{"compound": "low-cristobalite SiO₂(101) (single-silanol coverage: 4.9 nm⁻²)", "system": "band of the rock of CH3 bonded to Hf (mixed with the motion of the slab's own bonds; 3 modes per cell) at the reacting site after the step O-H* + Hf(MeCp)2Me(OMe) → O-Hf(MeCp)Me(OMe)* + MeCpH, 1.6 nm² surface cell", "method": "rev-vdW-DF2", "remark": "such values missed their lab check in r2SCAN+rVV10; the product may have lower forms; less sure, as it couples to atoms that were held", "harmonic wavenumber (intensity-weighted mean) [cm-1]": 539}
{"compound": "surface-hydroxylated α-Al₂O₃(0001) with bridge-bonded OH at an areal density of 15.3 nm⁻²", "system": "band of the bend of CH bonded to two C and Ru (the 4th highest in wavenumber of 5 such; 2 modes per cell) at the reacting site after the step O-H* + Ru(EtCp)2 → O-Ru(EtCp)* + EtCpH, 1.4 nm² surface cell", "method": "rev-vdW-DF2", "remark": "such values missed their lab check in r2SCAN+rVV10; the product may have lower forms", "harmonic wavenumber (intensity-weighted mean) [cm-1]": 869}
{"compound": "β-Si₃N₄(0001) covered with NH₂ (6.0 nm⁻²) and NH (6.0 nm⁻²)", "system": "band of the N-H stretch of hydrogen-bonded NH2 bonded to Hf and Si (one mode per cell) at the reacting site before the step N-H* + N-HfCl3* → (N)2HfCl2* + HCl (earlier: HfCl4 binds at N-H and loses Cl as HCl), 1.5 nm² surface cell", "method": "PBEsol", "remark": "such values missed their lab check in r2SCAN+rVV10", "harmonic wavenumber [cm-1]": 3163}
{"compound": "amorphous InGaZnO₄ with a surface OH density of 6.9 nm⁻²", "system": "band of the bend of OH bonded to two Zn (the higher in wavenumber of 2 such; one mode per cell) at the reacting site after the step O-H* + SiH3(NiPr2) → O-SiH3* + HNiPr2, 1.2 nm² surface cell", "method": "PBEsol", "remark": "such values missed their lab check in r2SCAN+rVV10; one small patch, and a learned potential made the glass; the product may have lower forms", "harmonic wavenumber [cm-1]": 876}
{"compound": "hydroxylated monoclinic HfO2(-111), with 2.3 terminal OH and 2.3 bridging OH per nm²", "system": "band of the bend of OH bonded to two Hf (the 4th highest in wavenumber of 4 such; one mode per cell) at the reacting site before the step O-H* + O-MoO2Cl* → (O)2MoO2* + HCl (earlier: MoO2Cl2 binds at O-H and loses Cl as HCl), 1.3 nm² cell", "method": "PBEsol", "remark": "such values missed their lab check in r2SCAN+rVV10; other bonds also changed, which the equation doesn't show; less sure, as it couples to atoms that were held", "harmonic wavenumber [cm-1]": 619}
{"compound": "4H-SiC", "space_group": "P63mc", "system": "Al on Si's site next to interstitial C, 4H polytype, charge +3, Cs symmetry, local vibrational mode: the highest of 7 found about its light atoms, an asymmetric C-C-C stretch", "method": "RPBE at r²SCAN's lattice", "remark": "further local modes may be missing", "harmonic wavenumber [cm-1]": 1640}
{"compound": "bare Ru(0001)", "system": "band of the torsion of CH3 bonded to N (the higher in wavenumber of 2 such; 6 modes per cell) at the reacting site after the step Ta(NMe2)5 → Ta(NMe2)4* + NMe2*, 1.0 nm² cell", "method": "r²SCAN+rVV10", "remark": "such values missed their lab check in r2SCAN+rVV10; the product may have lower forms", "harmonic wavenumber (intensity-weighted mean) [cm-1]": 384, "harmonic wavenumber with D in place of H [cm-1]": 304}
{"compound": "otherwise H-covered Si(110)", "system": "band of the bend of SiH bonded to Ge and two Si (2 modes per cell) beside the reacting site before the step GeH4(g) → GeH3* + H* (at two bonded surface atoms (bare Ge and bare Ge)), 1.3 nm² cell", "method": "r²SCAN+rVV10", "harmonic wavenumber (intensity-weighted mean) [cm-1]": 620, "harmonic wavenumber with D in place of H [cm-1]": 459}
{"compound": "bare molybdenum (110) substrate", "system": "band of the antisymmetric deformation of CH3 bonded to Al (2 modes per cell) at the reacting site after the step AlHMe2 → AlMe2* + H*, 1.1 nm² surface cell", "method": "rev-vdW-DF2", "remark": "such values missed their lab check in r2SCAN+rVV10; the product may have lower forms", "harmonic wavenumber (intensity-weighted mean) [cm-1]": 1386}